First-principles data

| Formula | Symmetry | System | Functional | Remark | Result |
|---|---|---|---|---|---|
| A-lanthanum oxide | - | complex of a Ge-for-La substitution and an O self-interstitial, ground-state configuration in each charge state | DFT-HSE06 | not checked against measurements | relaxation volume in charge state -1 with the Fermi level at the valence band maximum 8.7 Å3; defect relaxation volume in charge state -1 at EF = E_CBM 7.9 Å3; change in formation energy per unit tensile biaxial strain in the (001) plane for charge state -1 with the Fermi level at the valence band maximum 78 meV/%; dE_f/dε for uniaxial stress ∥ [100] (ε > 0 in tension, q = -1, EF = E_VBM, min. over orientations) 4 meV/%; maximum strain derivative of the defect formation energy over orientations, uniaxial tension along [100], charge state -1, Fermi level at the VBM 18 meV/% |
| ferroelectric orthorhombic hafnium oxide | - | complex of a Si-for-Hf substitution and a Ta-for-Hf substitution, ground-state configuration in each charge state | DD-r2SCAN | not checked against measurements | relaxation volume in charge state +1 with the Fermi level at the valence band maximum -3.0 Å3; defect relaxation volume in charge state +1 at EF = E_CBM -1.2 Å3; change in formation energy per unit tensile biaxial strain in the (001) plane for charge state +1 with the Fermi level at the valence band maximum -39 meV/%; formation energy change per unit tensile strain under [100] uniaxial stress, q = +1, EF at the valence band maximum -92 meV/% |
| Pt | Fm-3m | Au on Pt's site next to a vacancy of Pt, in the lowest form on its migration path | DFT-PBEsol | a rival form or path lies close; this method missed its lab check | Ω_rel -4.7 Å3 |
| HZO | Pc | complex of an Al-for-Zr substitution and an Y-for-Zr substitution, ordered alloy, ground-state structure in each charge state | DD-r2SCAN | not checked against measurements | Ω_rel at q = 0 5.8 Å3; strain derivative of the formation energy in charge state 0 under tensile biaxial strain in the (001) plane -61 meV/%; formation energy change per unit tensile strain under [100] uniaxial stress, defect charge 0 -7 meV/% |
| zinc-blende GaAs | F-43m | Sn on Ga's site next to a vacancy of Ga, in its lowest form at each charge | DFT-HSE06 | - | relaxation volume in charge state -2 with the Fermi level at the valence band maximum -5.9 Å3; defect relaxation volume in charge state -2 at EF = E_CBM -43.4 Å3; (dE_f/dε_∥)_min over orientations, (001) biaxial strain, tension positive, q = -2, EF = E_VBM 28 meV/%; maximum dE_f/dε over defect orientations for biaxial tensile strain in the (001) plane, q = -2, EF at the VBM 36 meV/%; dE_f/dε for uniaxial stress ∥ [110] (ε > 0 in tension, q = -2, EF = E_VBM, min. over orientations) 10 meV/%; maximum strain derivative of the defect formation energy over orientations, uniaxial tension along [110], charge state -2, Fermi level at the VBM 19 meV/% |
| wurtzite aluminum nitride | - | complex of a Ca-for-Al substitution and a S-for-N substitution, ground-state configuration in each charge state | DD-r2SCAN | not checked against measurements | Ω_rel at q = 0 23.9 Å3; strain derivative of the formation energy in charge state 0 under tensile biaxial strain in the (001) plane -601 meV/%; formation energy change per unit tensile strain under [100] uniaxial stress, defect charge 0 -214 meV/% |
| wurtzite ZnO | P63mc | Li on Zn's site next to Na on Zn's site, in its lowest form at each charge | DFT-HSE06 | not checked against measurements | relaxation volume in charge state -1 with the Fermi level at the valence band maximum 3.5 Å3; defect relaxation volume in charge state -1 at EF = E_CBM 0.9 Å3; change in formation energy per unit tensile biaxial strain in the (001) plane for charge state -1 with the Fermi level at the valence band maximum -23 meV/%; dE_f/dε for uniaxial stress ∥ [100] (ε > 0 in tension, q = -1, EF = E_VBM, min. over orientations) -13 meV/%; maximum strain derivative of the defect formation energy over orientations, uniaxial tension along [100], charge state -1, Fermi level at the VBM 4 meV/% |
| ZnTe | F-43m | Cu on Zn's site, in its lowest form at each charge | DFT-HSE06 | not checked against measurements | relaxation volume in charge state -1 with the Fermi level at the valence band maximum -8.0 Å3; defect relaxation volume in charge state -1 at EF = E_CBM -25.5 Å3; change in formation energy per unit tensile biaxial strain in the (001) plane for charge state -1 with the Fermi level at the valence band maximum 22 meV/%; formation energy change per unit tensile strain under [110] uniaxial stress, q = -1, EF at the valence band maximum 11 meV/% |
| periclase (magnesium oxide) | - | complex of a Na-for-Mg substitution and a Na-for-Mg substitution, ground-state configuration in each charge state | DFT-r2SCAN | the pair may not be bound; not checked against measurements | relaxation volume in charge state -2 with the Fermi level at the valence band maximum 12.2 Å3; defect relaxation volume in charge state -2 at EF = E_CBM -7.4 Å3; (dE_f/dε_∥)_min over orientations, (001) biaxial strain, tension positive, q = -2, EF = E_VBM -181 meV/%; maximum dE_f/dε over defect orientations for biaxial tensile strain in the (001) plane, q = -2, EF at the VBM -174 meV/%; dE_f/dε for uniaxial stress ∥ [110] (ε > 0 in tension, q = -2, EF = E_VBM, min. over orientations) -96 meV/%; maximum strain derivative of the defect formation energy over orientations, uniaxial tension along [110], charge state -2, Fermi level at the VBM -76 meV/% |
| Al2Ti | Cmmm | complex of the N interstitial and a Ti-site vacancy, cell chosen so that a < b | DFT-r2SCAN | - | relaxation volume V_rel calculated with a supercell of 216 lattice sites 0.2 Å3; minimum interatomic distance between the defect atom and Al 1.98 Å; distance from the N defect atom to the center of the vacant site 2.19 Å; Bader net charge of the nitrogen atom forming the defect -2.39 e |
| β-gallium oxide | - | complex of a Mg-for-Ga substitution and a Sn-for-Ga substitution, ground-state configuration in each charge state | DD-r2SCAN | not checked against measurements | relaxation volume in charge state +1 with the Fermi level at the valence band maximum 10.0 Å3; defect relaxation volume in charge state +1 at EF = E_CBM 17.1 Å3 |
| zinc-blende SiGe | F-43m | Ni-for-Si substitution, ordered alloy, ground-state structure in each charge state | DFT-r2SCAN | the spin is unsure; not checked against measurements | relaxation volume in charge state -1 with the Fermi level at the valence band maximum -5.1 Å3; defect relaxation volume in charge state -1 at EF = E_CBM -2.3 Å3; (dE_f/dε_∥)_min over orientations, (001) biaxial strain, tension positive, q = -1, EF = E_VBM -70 meV/%; maximum dE_f/dε over defect orientations for biaxial tensile strain in the (001) plane, q = -1, EF at the VBM 88 meV/%; dE_f/dε for uniaxial stress ∥ [110] (ε > 0 in tension, q = -1, EF = E_VBM, min. over orientations) -73 meV/%; maximum strain derivative of the defect formation energy over orientations, uniaxial tension along [110], charge state -1, Fermi level at the VBM 42 meV/% |
| monoclinic zirconia | - | complex of a F-for-O substitution and a Ga-for-Zr substitution, ground-state configuration in each charge state | DD-r2SCAN | not checked against measurements | relaxation volume in charge state -2 with the Fermi level at the valence band maximum 15.2 Å3; defect relaxation volume in charge state -2 at EF = E_CBM 14.6 Å3; change in formation energy per unit tensile biaxial strain in the (001) plane for charge state -2 with the Fermi level at the valence band maximum -200 meV/%; formation energy change per unit tensile strain under [100] uniaxial stress, q = -2, EF at the valence band maximum -162 meV/% |
| cassiterite (tin dioxide) | - | complex of a Ga-for-Sn substitution and a Ga-for-Sn substitution, ground-state configuration in each charge state | DFT-r2SCAN | the pair may not be bound; not checked against measurements | relaxation volume in charge state -2 with the Fermi level at the valence band maximum -7.7 Å3; defect relaxation volume in charge state -2 at EF = E_CBM -24.8 Å3; change in formation energy per unit tensile biaxial strain in the (001) plane for charge state -2 with the Fermi level at the valence band maximum 65 meV/%; formation energy change per unit tensile strain under [100] uniaxial stress, q = -2, EF at the valence band maximum 13 meV/% |
| θ-Al2O3 | C2/m | Mg on Al's site next to N on O's site, in its lowest form at each charge | DFT-HSE06 | the pair may not be bound; not checked against measurements | relaxation volume in charge state -1 with the Fermi level at the valence band maximum 7.9 Å3; defect relaxation volume in charge state -1 at EF = E_CBM 0.6 Å3 |
| 4H-SiC | P63mc | Si on C's site next to vanadium (V, which isn't a vacancy) on Si's site, in its lowest form at each charge | DFT-HSE06 | not checked against measurements | Ω_rel at q = 0 16.5 Å3; strain derivative of the formation energy in charge state 0 under tensile biaxial strain in the (001) plane -554 meV/%; lowest slope of formation energy vs. tensile strain among defect orientations, uniaxial stress along [100], charge 0 -220 meV/%; highest slope of formation energy vs. tensile strain among defect orientations, uniaxial stress along [100], charge 0 -218 meV/% |
| cubic boron arsenide | - | Ca interstitial, ground-state configuration along the migration path | DFT-HSE06 | not checked against measurements | relaxation volume in charge state +2 with the Fermi level at the valence band maximum 28.6 Å3; defect relaxation volume in charge state +2 at EF = E_CBM 26.5 Å3 |
| ZB indium phosphide | - | Hg-for-In substitution, ground-state configuration in each charge state | DFT-HSE06 | - | relaxation volume in charge state -1 with the Fermi level at the valence band maximum -0.7 Å3; defect relaxation volume in charge state -1 at EF = E_CBM -14.9 Å3; change in formation energy per unit tensile biaxial strain in the (001) plane for charge state -1 with the Fermi level at the valence band maximum 3 meV/%; formation energy change per unit tensile strain under [110] uniaxial stress, q = -1, EF at the valence band maximum 1 meV/% |
| carbon | Fd-3m | vanadium interstitial, ground-state configuration along the migration path | DFT-PBEsol | the same calculation in r2SCAN missed its lab check | relaxation volume in charge state +1 with the Fermi level at the valence band maximum 18.1 Å3; defect relaxation volume in charge state +1 at EF = E_CBM 18.9 Å3 |
| Si2N2O | Cmc21 | C on N's site next to a vacancy of N, in the lowest form on its migration path | DFT-PBEsol | a rival form or path lies close; not checked against measurements | Ω_rel at q = 0 1.6 Å3 |
| α-titanium | - | complex of a substitutional Pt atom and a vacancy, ground-state configuration along the migration path | DFT-r2SCAN | a rival form or path lies close; the same calculation in PBEsol missed its lab check | Ω_rel -10.6 Å3 |
| rhombohedral lanthanum aluminate | - | Sc-for-Al substitution, ground-state configuration in each charge state | HSEsol | rough, as the host's stress is far from linear; not checked against measurements | relaxation volume in charge state +1 with the Fermi level at the valence band maximum 12.9 Å3; defect relaxation volume in charge state +1 at EF = E_CBM 11.1 Å3 |
| Ni2Al3 | P-3m1 | N interstitial, another low-energy site, N next to 4 Al, host Ni displaced off lattice sites, 1.32 Å from the nearest ideal Ni site | DFT-r2SCAN | rough, from a coarse k-mesh | Ω_rel 3.0 Å3 |
| diamond-cubic germanium | Fd-3m | substitutional Fe atom, ground-state configuration in each charge state | DD-r2SCAN | the spin is unsure | relaxation volume in charge state -1 with the Fermi level at the valence band maximum 1.4 Å3; defect relaxation volume in charge state -1 at EF = E_CBM -6.4 Å3; change in formation energy per unit tensile biaxial strain in the (001) plane for charge state -1 with the Fermi level at the valence band maximum -8 meV/%; formation energy change per unit tensile strain under [110] uniaxial stress, q = -1, EF at the valence band maximum -4 meV/% |
| wurtzite GaN | P63mc | Li on Ga's site next to Sn on Ga's site, in its lowest form at each charge | DD-r2SCAN | the spin is unsure; not checked against measurements | relaxation volume in charge state +1 with the Fermi level at the valence band maximum 9.4 Å3; defect relaxation volume in charge state +1 at EF = E_CBM 15.4 Å3; change in formation energy per unit tensile biaxial strain in the (001) plane for charge state +1 with the Fermi level at the valence band maximum -221 meV/%; dE_f/dε for uniaxial stress ∥ [100] (ε > 0 in tension, q = +1, EF = E_VBM, min. over orientations) -78 meV/%; maximum strain derivative of the defect formation energy over orientations, uniaxial tension along [100], charge state +1, Fermi level at the VBM -67 meV/% |
| bixbyite indium oxide | Ia-3 | complex of a Ga-for-In substitution and a W-for-In substitution, ground-state configuration in each charge state | DFT-r2SCAN | not checked against measurements | relaxation volume in charge state +3 with the Fermi level at the valence band maximum -7.0 Å3; defect relaxation volume in charge state +3 at EF = E_CBM 9.2 Å3; (dE_f/dε_∥)_min over orientations, (001) biaxial strain, tension positive, q = +3, EF = E_VBM 61 meV/%; maximum dE_f/dε over defect orientations for biaxial tensile strain in the (001) plane, q = +3, EF at the VBM 82 meV/%; dE_f/dε for uniaxial stress ∥ [110] (ε > 0 in tension, q = +3, EF = E_VBM, min. over orientations) 14 meV/%; maximum strain derivative of the defect formation energy over orientations, uniaxial tension along [110], charge state +3, Fermi level at the VBM 32 meV/% |
| alpha-quartz SiO2 | P3221 | F on O's site next to Mg on Si's site, in its lowest form at each charge | DFT-r2SCAN | not checked against measurements | relaxation volume in charge state -1 with the Fermi level at the valence band maximum 16.7 Å3; defect relaxation volume in charge state -1 at EF = E_CBM 1.8 Å3; change in formation energy per unit tensile biaxial strain in the (001) plane for charge state -1 with the Fermi level at the valence band maximum -87 meV/%; dE_f/dε for uniaxial stress ∥ [100] (ε > 0 in tension, q = -1, EF = E_VBM, min. over orientations) -59 meV/%; maximum strain derivative of the defect formation energy over orientations, uniaxial tension along [100], charge state -1, Fermi level at the VBM 2 meV/% |
| Ti2AlC | P63/mmc | migration of the F interstitial, highest saddle on the diffusion path lying in the (001) plane, nearest neighbours of F: 1 Al, 1 Ti, host Al displaced from lattice positions | DFT-r2SCAN | rough, from a coarse k-mesh | Ω_rel 5.3 Å3 |
| rutile germanium dioxide | P42/mnm | complex of an Al-for-Ge substitution and a Sb-for-Ge substitution, ground-state configuration in each charge state | DFT-HSE06 | not checked against measurements | Ω_rel at q = 0 5.6 Å3; strain derivative of the formation energy in charge state 0 under tensile biaxial strain in the (001) plane -90 meV/%; formation energy change per unit tensile strain under [100] uniaxial stress, defect charge 0 -25 meV/% |
| body-centered cubic niobium | - | substitutional Re atom | DFT-r2SCAN | the same calculation in PBEsol missed its lab check | Ω_rel -4.3 Å3; rate of change of formation energy with (110) in-plane biaxial tensile strain 22 meV/%; dE_f/dε (uniaxial stress ∥ [100], tensile ε > 0) 14 meV/% |
| BN | F-43m | C on B's site next to O on N's site, in its lowest form at each charge | DFT-r2SCAN | not checked against measurements | Ω_rel at q = 0 1.6 Å3; strain derivative of the formation energy in charge state 0 under tensile biaxial strain in the (001) plane -62 meV/%; lowest slope of formation energy vs. tensile strain among defect orientations, uniaxial stress along [110], charge 0 -123 meV/%; highest slope of formation energy vs. tensile strain among defect orientations, uniaxial stress along [110], charge 0 61 meV/% |
| bixbyite scandium oxide | - | complex of an Y-for-Sc substitution and a Sc-site vacancy, ground-state configuration along the migration path | DFT-r2SCAN | a rival form or path lies close; not checked against measurements | relaxation volume in charge state -3 with the Fermi level at the valence band maximum 16.9 Å3; defect relaxation volume in charge state -3 at EF = E_CBM 12.9 Å3 |